Computed values

According to PET-OMat-S (machine-learned potential), Hf4Co2NiPt in Pmm2 has a B_0 of 160 GPa.